Computed values

crystal	space group	case	method	remark	result
Ca4GeN4	No. 14	lanthanum substituting for calcium (LaCa), site 4e at 0.05 0.08 0.38, in the growth that favours it most	r²SCAN with HSE06 band edges	-	formation energy for E_F in the middle of the band gap -0.16 eV
Hf0.048Pt0.952Se2	No. 164	chemically disordered alloy	r²SCAN+rVV10	-	average volume per atom 21.8 Å^3/atom
KC3O4N3	C2/m	Cl on O's site, site 8j at 0.19 0.25 0.69	r²SCAN with HSE06 band edges	further charges may be stable	unpaired electron count at charge +1 0.00; unpaired electron count at charge 0 1; unpaired electron count at charge -1 0.00
baddeleyite (zirconium oxide)	-	oxygen–tantalum complex (O_i–Ta_Zr)	r²SCAN	Ta_Zr–O_i(+1) is lower with its parts further apart	pairing energy (positive = bound) for Ta_Zr^+ + O_i^0 → (Ta_Zr-O_i)^+ -0.19 eV
VF4	I4/mmm	-	r²SCAN+U+rVV10	-	monolayer thickness between outermost atomic centers 3.45 Å; strain ε of the layer when freed from the bulk 0.0 %; interlayer distance in the bulk crystal 3.98 Å; closest atomic contact between neighboring layers 2.76 Å
CrRh3	Pm-3m	neutral Rh vacancy, Rh-rich	r²SCAN	-	formation energy 2.12 eV
(100)-oriented L21 AlNi2Ta surface	-	terminated by TaAl over 2 Ni and, on the other side, terminated by 2 Ni over TaAl	r²SCAN	-	avg. surface energy γ_s 2.77 J/m^2; half the trace of the mean surface stress tensor (tensile positive) 3.4 N/m
Ca5N6Si2	No. 12	native silicon interstitial (Si_i)	r²SCAN with HSE06 band edges	-	unpaired electron count at charge +4 0.00; unpaired electron count at charge +2 0.00; unpaired electron count at charge +1 1; unpaired electron count at charge -1 1; unpaired electron count at charge -2 0.00